{"compound": "gas-phase DEA reaction AsOCl₃ + e⁻ → AsCl₃ + O⁻", "method": "ωB97M-V//ωB97X-D3(BJ)", "remark": "not checked against measurements", "thermodynamic threshold energy at 0 K [eV]": 1.39}
{"compound": "tetragonal (P42/nmc) ZrO2 with Sc on 6.25% of the cation sites and compensating vacancies on 1.56% of the O sites", "system": "clamped to the polar phase's (001) plane at -3% biaxial strain, in its own lowest orientation, one quasi-random Zr30Sc2O63 cell", "method": "DFT-r2SCAN", "remark": "not checked against measurements", "ε_∞ (mean)": 5.03}
{"compound": "SiHF_ads on molybdenum (110)", "method": "rev-vdW-DF2", "net adsorbate charge (Bader partitioning of the electron density) [e]": -0.47, "ΔWF on adsorption, 1.12 nm² per adsorbate [eV]": 0.28, "maximum harmonic vibrational wavenumber of the adsorbate [cm-1]": 1541}
{"compound": "hydrolysis of the Ge-H bond of Ge(SiH₃)₂(OH)-H (SiGe cluster model) in water", "system": "direct reaction in pure water with 3 more waters included explicitly, no intermediate adduct", "method": "ωB97M-V/C-PCM//B3LYP-D4", "remark": "this method missed its lab check; ωB97M-V's barriers for Ge and SiGe are far above those from measured etch rates", "overall free-energy barrier ΔG‡ (25 °C, largest climb from the reactants or any earlier minimum) [kJ/mol]": 166.6, "log₁₀(k_TST/s⁻¹) per bond (pure H₂O, 25 °C)": -16.4}
{"compound": "low-density non-crystalline InGaZnO₄ (mass density 5.24 g/cm³)", "system": "Ga atom (with a share of the trapped electrons; neighbours O at 1.86, 1.89 and 1.90 Å; nearest metal In at 2.64 Å; 4.2 Å from the defect) at interstitial H (charge -1; as a hydroxyl; nearest metals Zn at 2.5 Å, Ga at 2.5 Å, In at 2.6 Å, In at 2.7 Å and Zn at 3.0 Å)", "method": "DFT-r2SCAN", "remark": "not checked against measurements; a learned potential made the glass; metals trap two of the electrons, and in HSE06 such forms are almost never as stable as charge +1; includes a lasting rearrangement of the glass; without the cell's charged background, about 0.2 eV higher per unit of positive charge; with the core hole its sign may differ", "initial-state Ga 1s core-level shift (CLS) from the mean Ga binding energy in the defect-free film [eV]": 0.21, "Ga 1s binding energy shift without final-state effects, relative to the same atom in the absence of the defect [eV]": 0.45}
{"compound": "gas-phase dissociative electron attachment e⁻ + In(tBu)2 → In(tBu)⁻ + tBu", "method": "B2GP-PLYP-D3(BJ)//ωB97X-D3(BJ)", "remark": "not checked against measurements", "thermodynamic threshold energy at 0 K [eV]": 0.42}
{"compound": "amorphous HfO₂ film surface with an areal OH density of 6.7/nm²", "system": "inhibitor layer of butylamine (bound by BuNH2 + OH* → C4H10N* + H2O), 1.19 nm² of surface per supercell", "method": "r2SCAN+rVV10", "remark": "this method missed its lab check on layers' densities and losses; one patch of a glass that a learned potential made", "incremental reaction energy per molecule from 0 to 0.8 molecules per nm² [eV]": 0.34, "incremental reaction energy per molecule from 0.8 to 1.7 molecules per nm² [eV]": 0.41, "incremental reaction energy per molecule from 1.7 to 2.5 molecules per nm² [eV]": 0.32, "incremental reaction energy per molecule from 2.5 to 3.3 molecules per nm² [eV]": 0.46}
{"compound": "clean CoSi₂(111) surface with Si–Co–Si trilayer termination", "system": "N atom (bonded to N, and to Co of the surface) of intact adsorbed N2, adsorbed at an areal density of 0.91/nm²", "method": "PBEsol ΔSCF on r2SCAN+rVV10 geometries", "remark": "not checked against measurements", "N 1s XPS BE shift (ref. N bonded to N in N₂ gas, adsorbate-free surface WF added) [eV]": -4.22}
{"compound": "delta-yttrium(II) hydride", "system": "cell and coordinates from the r²SCAN meta-GGA", "method": "DFT-HSE06", "ρ₀λ product (constant mean free path approximation) [×10⁻¹⁶ Ω m²]": 15.1}
{"compound": "In-Ga-O in the amorphous phase (In:Ga at. ratio 1:1)", "system": "Ga atom (bonded to 5 O at 1.87 to 1.99 Å), no defects, quench #3", "method": "HSE06 on r2SCAN geometries", "remark": "such values missed their lab check; a learned potential made the glass", "gallium-71 quadrupolar coupling C_Q [MHz]": 11.4}
{"compound": "oxygen vacancy in a metal-insulator-metal structure with amorphous HfO₂ and Pt(111) electrodes", "system": "interface #2, 3.7 Å from the electrode's outermost atomic layer, in amorphous HfO₂, CN = 4 (Hf), 9.9×10¹³/cm²", "method": "DFT-r2SCAN", "remark": "one site in one model; includes another atom's leaving its site; includes a wider rearrangement of the stack; not checked against measurements", "defect formation energy for electrons exchanged with the electrode Fermi level, with respect to O₂ molecules [eV]": 2.43, "gettering energy of this site's O into interior interstitial sites of the electrode (negative = favorable) [eV]": 3.44, "relocation energy of oxygen from this site to the nearest interface (negative if favorable) [eV]": 0.88}
{"compound": "a-InGaZnO (In:Ga:Zn = 2:1:2)", "system": "O atom (bonded to 2 In, 1 Ga and 1 Zn; 3.12 Å from the defect) at interstitial H (charge +1; as a hydroxyl; nearest metals In at 2.5 Å, Ga at 2.7 Å, In at 2.7 Å, In at 2.9 Å and Ga at 2.9 Å)", "method": "HSE06 on r2SCAN geometries", "remark": "such values missed their lab check; a learned potential made the glass", "C_Q (e²qQ/h) of ¹⁷O [MHz]": 1.07}
{"compound": "gaseous TaBr5", "method": "PBE0-D3(BJ)", "permanent dipole moment [D]": 0.00, "HOMO energy [eV]": -8.23, "computed HOMO-LUMO gap [eV]": 4.51, "zero-point energy (ZPE) [kJ/mol]": 11.2, "entropy S°(T) at T = 298 K [J/(mol K)]": 447}
{"compound": "reaction AlH2(acac)* → AlH2* + acac* on Al-terminated RuAl(100)", "system": "acac: acetylacetonate", "method": "harmonic transition-state theory on rev-vdW-DF2", "remark": "this method missed its lab check on barriers; an earlier saddle may be higher", "log10(k_f/s⁻¹) at 200 °C": -1.4, "log10(k_f/s⁻¹) at 300 °C": 1.6, "log10(k_f/s⁻¹) at 400 °C": 3.7, "lg(k_rev/s⁻¹) at 300 °C, site-normalised, unit coverages": 9.6, "log10 of the reaction probability per gas-surface collision at 300 °C": 0.0}
{"compound": "gaseous BCl2(OH2)", "system": "name: aquadichloroboron", "method": "ωB97M-V//ωB97X-D3(BJ)", "B 2p contribution to the orbital from which the electron is removed in vertical ionisation [%]": 37, "Cl 3p contribution to the orbital from which the electron is removed in vertical ionisation [%]": 23, "B 2s contribution to the orbital from which the electron is removed in vertical ionisation [%]": 21, "contribution from outside the free atoms' occupied shells to the orbital emptied by vertical ionisation [%]": 12, "root-mean-square radius of the orbital emptied on vertical ionisation [Å]": 1.7}
{"compound": "reaction acac* → CH3C(CH)O* + CH3CO* on Ir(111)", "system": "acac: acetylacetonate", "method": "rev-vdW-DF2", "remark": "not checked against measurements", "ΔE_rxn (species adsorbed separately) [eV]": -0.71}
{"compound": "fluorinated α-Al2O3(0001), with 15.3 F per nm²", "system": "ligand transfer F* + TiCl4 → Cl* + TiFCl3, which hands Cl to a top Al atom (originally bonded to 3 O and 3 F), 1.37 nm² cell", "method": "ωB97M-V//r2SCAN+rVV10", "remark": "not checked against measurements; a surface atom is also pulled from its site; the product has a lower form", "ΔE_r from isolated reactants to desorbed products [eV]": 2.80, "desorption energy of the volatile product [eV]": 1.48}
{"compound": "Al2Ti", "space_group": "Cmmm", "system": "jump of one host Al atom into a neighboring Al vacancy, 2.71 Å jump with fractional vector 0.5, -0.15, 0, from the 4j Al site to an equivalent one, with the a axis shorter than b", "method": "LAK + a wind-force scattering model", "remark": "the same calculation in r2SCAN missed its lab check; the scattering model may not suit this case; its sign is often wrong in transition metals", "electromigration wind-force coefficient K, Z*_wind × ρ, with j parallel to the jump vector (negative = force in the direction of electron flow) [micro-ohm cm]": 29}
{"compound": "one Cr atom on free-standing graphene with a four-atom hole (one C and its three neighbours)", "system": "where it lands, in a periodic sheet of 68 atoms", "method": "r2SCAN+rVV10", "work function of the atom-bearing side [eV]": 4.56}
{"compound": "regular Ge-O bond near the interface of GeO2 on Ge(001)", "system": "1.4 Å into the amorphous GeO2 from interface 1, total charge 0, reaction: Ge-O + HF → Ge-F + H-O", "method": "DFT-r2SCAN", "remark": "one path at one site in one model; may include a change elsewhere in the stack; the bonds that change differ from those named; more than one step, with one saddle converged; the reactants have a lower arrangement; only H's modes are counted, with one too many at the saddle; not checked against measurements", "ZPE(TS) − ZPE(initial state), H isotope [eV]": 0.006, "zero-point correction to the forward migration or reaction barrier for ²H [eV]": 0.004, "zero-point vibrational energy correction to the reverse activation barrier, ordinary hydrogen (¹H) [eV]": -0.014, "ΔZPE of the reverse barrier with deuterium [eV]": -0.010, "ΔE_ZPE (reaction, H) [eV]": 0.021, "zero-point energy contribution to ΔE of reaction, with deuterium [eV]": 0.015}
{"compound": "gas-phase ion-pair formation e⁻ + Mo(O)EtCl → MoOCl⁻ + C2H5⁺ + e⁻", "method": "PBE0-D3(BJ)//ωB97X-D3(BJ)", "remark": "not checked against measurements; a ground state's spin is unsure", "thermodynamic threshold energy at 0 K [eV]": 9.36}
{"compound": "AlH(hfac)* → AlH* + hfac* on the Ru(0001) surface", "system": "hfac: hexafluoroacetylacetonate", "method": "r2SCAN+rVV10//rev-vdW-DF2", "remark": "the same calculation in rev-vdW-DF2 missed its lab check", "activation energy (E_a) relative to the adsorbed reactant state [eV]": 1.45}
{"compound": "tetragonal (P42/nmc) Hf0.5Zr0.5O2 with Ba on 3.12% of the cation sites and compensating vacancies on 1.56% of the O sites", "system": "stress-free, one quasi-random Zr16Hf15BaO63 cell", "method": "DFT-PBEsol", "remark": "the same calculation in r2SCAN+rVV10 missed its lab check; the tetragonal cell is distorted, and is tetragonal only on average", "mean static dielectric constant at fixed strain": 33.4, "smallest principal value of ε_r^S (static)": 26.9, "intermediate principal value of the clamped static dielectric tensor": 32.9, "ε_max^S (static, largest principal value)": 40.3}
{"compound": "a-InGaZnO (In:Ga:Zn = 2:1:3)", "system": "Ga atom (bonded to 4 O; 3.40 Å from the defect) at interstitial H (charge +1; as a hydroxyl; nearest metals Zn at 2.5 Å, Zn at 2.5 Å, In at 2.7 Å, Zn at 2.7 Å and In at 3.0 Å)", "method": "DFT-r2SCAN", "remark": "not checked against measurements; a learned potential made the glass; without the cell's charged background, about 0.2 eV higher per unit of positive charge; with the core hole its sign may differ", "initial-state Ga 1s core-level shift (CLS) from the mean Ga binding energy in the defect-free film [eV]": 0.33, "Ga 1s binding energy shift without final-state effects, relative to the same atom in the absence of the defect [eV]": -0.01}
{"compound": "the gas-phase dissociative ionization e⁻ + MeNHNH2 → CH3NHNH⁺ + H + 2 e⁻", "system": "parent molecule: methylhydrazine", "method": "ωB97M-V//ωB97X-D3(BJ)", "thermodynamic threshold energy at 0 K [eV]": 10.38}
{"compound": "Si0.5Ge0.5(100), with OH on each dimer's Si and H on its Ge, on alternate sides of the row", "system": "etch step (*Ge)(*GeH)(*Si)Si(OH) + HF(g) → (*Ge)(*GeH)(*Si)SiF + H2O(g) (HF replacing OH), at the Si that starts bonded to O at 1.66, Si at 2.36, Ge at 2.40 and Ge at 2.47 Å, whose 1.66 Å bond breaks, 1.22 nm² cell", "method": "r2SCAN+rVV10", "remark": "this method missed its lab check on barriers; one random arrangement of the alloy", "activation barrier relative to the adsorbed reactants [eV]": 1.13, "TS energy relative to isolated reactants [eV]": 0.43, "reverse activation barrier with respect to the adsorbed final state [eV]": 1.18}
{"compound": "freestanding 8-cation-layer (2̄01) slab cleaved from bulk C2/m β-Ga₂O₃", "system": "hkl relative to a 12.2 Å × 3.0 Å × 5.8 Å cell, unpassivated", "method": "r2SCAN+rVV10", "remark": "not checked against measurements", "cation sublattice layer spacing L1–L2 (L1 at the surface, both faces averaged) [Å]": 1.343, "cation sublattice layer spacing L2–L3 (L1 at the surface, both faces averaged) [Å]": 3.030, "cation sublattice layer spacing L3–L4 (L1 at the surface, both faces averaged) [Å]": 1.832, "cation sublattice layer spacing L4–L5 (L1 at the surface, both faces averaged) [Å]": 2.843}
{"compound": "indium monophosphide", "system": "missing phosphorus atom (v_P), charge +1, atom: In with 3 P at 2.60 to 2.65 Å and 1 In at 3.27 Å, 2.1 Å from the defect", "method": "PBEsol ΔSCF on r2SCAN geometries", "remark": "such values missed their lab check, which had only other elements; one k-point can split like atoms by about 0.3 eV", "E_B(In 3d) − E_B(In 3d, perfect crystal) [eV]": 0.13}
{"compound": "SiHI₃(a) → SiI₃(a) + H(a) on the Si-terminated (112) face of the tetragonal polymorph of MoSi₂", "method": "harmonic transition-state theory on r2SCAN+rVV10//rev-vdW-DF2", "remark": "the same calculation in rev-vdW-DF2 missed its lab check on barriers; a pose with a barely broken bond is lower; further bonds break past the saddle", "log10(k_f/s⁻¹) at 200 °C": 10.6, "log10(k_f/s⁻¹) at 300 °C": 11.1, "log10(k_f/s⁻¹) at 400 °C": 11.4}
{"compound": "pair of neutral Ga and Pt atoms in vacuum", "system": "lowest unrestricted SCF solution located", "method": "scalar-relativistic r2SCAN", "S² expectation value at an internuclear distance of 0.35 Å": 3.75, "S² expectation value at an internuclear distance of 0.4 Å": 3.75, "S² expectation value at an internuclear distance of 0.45 Å": 3.75, "S² expectation value at an internuclear distance of 0.5 Å": 0.76, "S² expectation value at an internuclear distance of 0.6 Å": 0.76, "S² expectation value at an internuclear distance of 0.7 Å": 0.76}
{"compound": "Cu (111), bare", "system": "reaction Hf(NMe2)4 → C8H23HfN4* + H* (by C-H scission; Hf(NMe2)4 = tetrakis(dimethylamido)hafnium) at a full inhibitor layer of benzotriazole (bound by benzotriazole → C6H4N3* + ½ H2; 4.7 per nm²), less one molecule per cell,, 1.48 nm² supercell, gas pressure 10 Pa", "method": "transition-state theory on rev-vdW-DF2//r2SCAN+rVV10", "remark": "not checked against measurements; assumes that the H is carried off; the inhibitors move aside, over an unknown barrier; with estimated vibrations", "log10 of the net rate per site in s⁻¹ at 150 °C, ignoring competing reactions": -18.7, "log10 of the net rate per site in s⁻¹ at 250 °C, ignoring competing reactions": -16.1, "log10 of the net rate per site in s⁻¹ at 350 °C, ignoring competing reactions": -14.4}
{"compound": "CH₃CHCHC(ads) on TiSi₂(021) (C49 structure, Si termination, a < c < b)", "method": "r2SCAN+rVV10//rev-vdW-DF2", "remark": "the same calculation in rev-vdW-DF2 missed its lab check", "energy of formation from CH₄(g) and H₂(g) [eV]": 3.85}